First-principles data

Ti2N (P42/mnm, No. 136), interstitial S, most stable, S-for-N kick-out, S surrounded by 6 Ti, host N relaxed off lattice sites, μ_S from H2S with loss of H2; r2SCAN+rVV10 on rescaled r2SCAN geometries (remark: not checked against measurements; the lowest interstitial has a host atom off its site, which may take a high barrier to reach; in the undisturbed crystal it would dissolve less, bind to vacancies more strongly and perhaps move faster); solution energy E_sol excluding zero-point energy: -0.12 eV; E_sol incl. r2SCAN ZPE: -0.18 eV
TaB2 (P6/mmm), Sn on Ta's site; RPBE on r2SCAN geometries (remark: not checked against measurements); Sn impurity formation energy, referenced to bulk Sn and bulk Ta: 6.48 eV
NiSi2 (Fm-3m, No. 225), Si-site Au; PBEsol on r2SCAN geometries (remark: not checked against measurements); Au impurity formation energy, referenced to bulk Au and bulk Si: 0.11 eV
Nb2N (P-31m, No. 162), Nb-site La; r2SCAN (remark: not checked against measurements); La impurity formation energy, referenced to bulk La and bulk Nb: 2.77 eV
TiAl3 (I4/mmm), Rh on Ti's site; optB86b-vdW on r2SCAN geometries (remark: not checked against measurements); Rh impurity formation energy, referenced to bulk Rh and bulk Ti: -0.09 eV
interstitial Au in amorphous HfO2, charge state +3, EF at midgap, averaged over the lowest-energy site of each cell; HSE06 on r2SCAN geometries (remark: not checked against measurements; a learned potential made the glass; the glass settled further in some cells); solution energy relative to a free gold atom: 2.10 eV
Ti2AlC (P63/mmc, No. 194), Ti-site Pd; RPBE on r2SCAN geometries (remark: not checked against measurements); Pd impurity formation energy, referenced to bulk Pd and bulk Ti: 2.11 eV
TiTaN2 (I41/amd, No. 141), Ta-site Be, alloy with an ordered atomic arrangement; RPBE on r2SCAN geometries (remark: not checked against measurements); Be impurity formation energy, referenced to bulk Be and bulk Ta: 0.42 eV
interstitial Ni in amorphous Al2SiO5, charge state -1, EF at midgap, averaged over the lowest-energy site of each cell; HSE06 on r2SCAN geometries (remark: not checked against measurements; a learned potential made the glass); solution energy relative to a free nickel atom: 0.03 eV
TiB2 (P6/mmm), Ge on B's site, rich limits set by the pure elements or spontaneous vacancies, ignoring other compounds; PBEsol on r2SCAN geometries (remark: not checked against measurements; may not be converged with the cell's size); solution energy of Ge under Ti-rich conditions, relative to bulk Ge: 2.60 eV; solution energy of Ge under B-rich conditions, relative to bulk Ge: 4.30 eV
TiSi (Pnma), Cd on Si's site, rich limits set by the pure elements or spontaneous vacancies, ignoring other compounds; PBEsol on r2SCAN geometries (remark: not checked against measurements); solution energy of Cd under Ti-rich conditions, relative to bulk Cd: 0.99 eV; solution energy of Cd under Si-rich conditions, relative to bulk Cd: 2.69 eV
Ti5Si3 (P63/mcm), Cr on Ti's site, the lowest of the inequivalent sites; optB86b-vdW on r2SCAN geometries (remark: not checked against measurements); Cr impurity formation energy, referenced to bulk Cr and bulk Ti: 0.49 eV
CoAl (Pm-3m, No. 221), He bound to the Co vacancy, He surrounded by 8 Al and 6 Co, including the cost of creating the vacancy, relative to gas-phase He and pure elemental Co; PBEsol on rescaled r2SCAN geometries (remark: not checked against measurements; run without spin, though r2SCAN would give the crystal moments); solution energy E_sol excluding zero-point energy: 2.95 eV; E_sol incl. r2SCAN ZPE: 3.05 eV
an extra Sb atom in amorphous Ta50Si20N30, relaxed from the largest voids, mean over sites; RPBE on r2SCAN geometries (remark: not checked against measurements; a learned potential made the glass; an estimate, as the glass settled further at some sites); formation energy in the Sb-rich limit (bulk Sb reference): 1.80 eV
Nb (Im-3m), B trapped at a vacancy, B next to 11 Nb, including the vacancy's formation, B taken from B2H6 with release of H2; RPBE on rescaled r2SCAN geometries (remark: not checked against measurements); solution energy E_sol excluding zero-point energy: 1.60 eV; E_sol incl. r2SCAN ZPE: 1.20 eV
interstitial Rh in amorphous HfAl2O5, charge state +3, EF at midgap, averaged over the lowest-energy site of each cell; PBEsol on r2SCAN geometries (remark: not checked against measurements; a learned potential made the glass; the glass settled further in some cells); formation energy in the Rh-rich limit (bulk Rh reference): 4.15 eV; solution energy relative to a free rhodium atom: -2.52 eV
interstitial Mo in amorphous Ta3N5, q = 0, average of the lowest-energy sites of the cells; PBEsol on r2SCAN geometries (remark: not checked against measurements; a learned potential made the glass; charge or spin leaves the guest in some cells); formation energy in the Mo-rich limit (bulk Mo reference): -1.11 eV; solution energy relative to a free molybdenum atom: -8.23 eV
Ti2AlN (P63/mmc), interstitial Au; RPBE on r2SCAN geometries (remark: not checked against measurements); Au defect formation energy (reference: elemental bulk Au): 1.48 eV
ZrSi2 (Cmcm, No. 63), interstitial Cl, minimum-energy configuration, Cl uptake from Cl2 gas; PBEsol on rescaled r2SCAN geometries (remark: not checked against measurements); solution energy E_sol excluding zero-point energy: 3.86 eV; E_sol incl. r2SCAN ZPE: 3.88 eV
NbSi2 (P6222), C trapped at a vacancy of Si, C next to 3 Si, including the vacancy's formation, C taken from diamond, removed Si referred to the pure element; r2SCAN (remark: not checked against measurements); solution energy E_sol excluding zero-point energy: 3.34 eV
In2O3 in non-crystalline form, one H2O molecule, at the minimum-energy site of one simulation cell, centre 2.3 Å from the closest atom of the guest-free glass, closest contact H···O = 1.50 Å; r2SCAN+rVV10 (remark: not checked against measurements; a learned potential made the glass; for the intact gas, which may also react with the glass; the energy may include a settling of the glass); insertion energy (from the gas phase, negative when bound): -1.27 eV; ZPE correction to E_sol: 0.10 eV
Ni3Si (Pm-3m), P trapped at a vacancy of Ni, P next to 11 Ni and 1 Si, one Si atom moved from its own site to a site of Ni, including the vacancy's formation, P taken from P2 gas, removed Ni referred to the pure element; PBEsol on rescaled r2SCAN geometries (remark: not checked against measurements); solution energy E_sol excluding zero-point energy: -0.89 eV; E_sol incl. r2SCAN ZPE: -0.87 eV
HfC (Fm-3m, No. 225), interstitial Rh; RPBE on r2SCAN geometries (remark: not checked against measurements; it pushes an atom of C off its site); Rh defect formation energy (reference: elemental bulk Rh): 7.04 eV
Nb4N3 (I4/mmm), Ni on N's site, the lowest of the inequivalent sites; r2SCAN (remark: not checked against measurements); Ni impurity formation energy, referenced to bulk Ni and N2: 5.01 eV
Zr (P63/mmc, No. 194), interstitial C, energetically preferred site, surrounded by 6 Zr, C chemical potential set by diamond; PBEsol on rescaled r2SCAN geometries (remark: the same calculation in r2SCAN missed its lab check on heats of solution); solution energy E_sol excluding zero-point energy: -1.69 eV
an extra Ir atom in amorphous AlN, charge 0, mean over cells' lowest sites; HSE06 on r2SCAN geometries (remark: not checked against measurements; a learned potential made the glass); solution energy relative to a free iridium atom: -4.34 eV
Sb interstitial in a-SiBCN with 8% H, charge state +4, EF at midgap, averaged over the lowest-energy site of each cell; PBEsol on r2SCAN geometries (remark: not checked against measurements; the glass is a bond-switching model; the guest binds to a flaw of the glass in some cells; the glass settled further in some cells; this method may prefer other sites); formation energy in the Sb-rich limit (bulk Sb reference): 5.26 eV; solution energy relative to a free antimony atom: 2.16 eV
NbAl3 (I4/mmm, No. 139), Nb-site Os; r2SCAN (remark: not checked against measurements); Os impurity formation energy, referenced to bulk Os and bulk Nb: 1.36 eV
interstitial Re in amorphous Ru50Ti50, inserted into the largest voids, then relaxed, average over sites; PBEsol on r2SCAN geometries (remark: not checked against measurements; a learned potential made the glass); formation energy in the Re-rich limit (bulk Re reference): 0.84 eV
ZrC (Fm-3m, No. 225), interstitial Ti; optB86b-vdW on r2SCAN geometries (remark: not checked against measurements); Ti defect formation energy (reference: elemental bulk Ti): 6.15 eV
RuTi (Pm-3m, No. 221), Ti-site La; PBEsol on r2SCAN geometries (remark: not checked against measurements); La impurity formation energy, referenced to bulk La and bulk Ti: 3.64 eV
TaSi2 (P6222, No. 180), Si-site vanadium; PBEsol on r2SCAN geometries (remark: not checked against measurements); V impurity formation energy, referenced to bulk V and bulk Si: 1.55 eV